pristine InP(110), recoil ejection of In from the surface, θ = 25° from the outward normal, φ random over open azimuths, In with 3 In-P surface bonds sitting 0.64 Å beneath the highest atom, E<sub>R</sub> = 6.631 eV, 1.47 nm² cell, T = 0 K, one trajectory by r2SCAN molecular dynamics → potential energy change at 162.27 fs 4.41 eV, potential energy change at 199.83 fs 4.82 eV, potential energy change at 245.75 fs 5.00 eV